{"formula": "Er₂Al₃Ge₄", "sg": "Cmce, orthorhombic", "xc": "r2SCAN", "⟨V_Bader⟩(Er) [Å³]": 16.4, "⟨V_Bader⟩(Al) [Å³]": 9.1, "⟨V_Bader⟩(Ge) [Å³]": 27.4}